DFT results

Within r2SCAN meta-GGA, TiCo2Ni (space group P4/mmm) is found to have a G of 99 GPa and a modulus of elasticity of 253 GPa. cubic CoFeSi2 (space group #225) was studied in r2SCAN meta-GGA, where its total magnetic moment per atom equals 0.30 Bohr magnetons per atom. Within HSE06 hybrid DFT, trigonal CdBaO2 (space group #154) is found to have a calculated bandgap energy of 2.98 eV. rhombohedral PrTlTe2 (space group #166) was studied in HSE06 hybrid DFT (remark: 4f levels left out), where its calculated bandgap energy equals 0.98 eV. monoclinic SnIn4Se2S6 (space group #8) was studied in r2SCAN+rVV10, where its mean atomic volume equals 24.2 Å^3/atom. Within r2SCAN meta-GGA, orthorhombic Au4Y4Ba (010) (space group #71) is found to have an E_surf of 0.48 J m-2. Within r2SCAN meta-GGA, Ti2RuPd2 (space group I4/mmm) is found to have a mean atomic volume of 14.9 Å^3/atom. Within DFT-LDA, monoclinic Ag9Mg5 (space group #8) is found to have an incompressibility of 97 GPa. Within an estimate of Ce³⁺'s light (r2SCAN+U ΔSCF and a learned potential's force constants, scaled to measurement), rhombohedral YOF is found to have an est. Ce(III) 5d-to-4f transition energy in emission of 3.19 eV. monoclinic ZnBiLaBaO6 (space group #7) was studied in r2SCAN meta-GGA, where its density equals 7.62 g/cm3, its energy above the lowest-energy combination of other phases equals 33 meV/atom and its cohesive energy of the solid equals 4.93 eV atom⁻¹. Within r2SCAN+U, triclinic Ba3CdFe4S8O32 (space group #1) is found to have a mean atomic volume of 13.5 Å^3/atom. cubic Al4FeLiO8 (space group #216) was studied in r2SCAN+U, where its maximum magnetic moment on an individual atom equals 3.88 Bohr magnetons, its volume magnetization μ0M equals 0.00 T and its FM stabilisation energy against the most favourable competing order equals -19 meV per magnetic atom. triclinic ScMnSm2O6 (space group #2) was studied in r2SCAN+U (remark: 4f levels left out), where its calculated bandgap energy equals 1.56 eV. trigonal Na3Si2B6 (space group #164) was studied in r2SCAN meta-GGA, where its mean atomic volume equals 13.4 Å^3/atom. Within r2SCAN+rVV10, orthorhombic CdAcSbSe (112) (space group #59) is found to have an E_surf of 0.65 J m-2. Within r2SCAN+U, triclinic W3Mg4O14 (space group #2) (remark: the magnetic order is undecided) is found to have a maximum magnetic moment on an individual atom of 0.40 Bohr magnetons, a volume magnetization μ0M of 0.05 T, a modulus of the electron spin polarization P(EF) of 100 % and a FM stabilisation energy against the most favourable competing order of 0.0 meV per magnetic atom.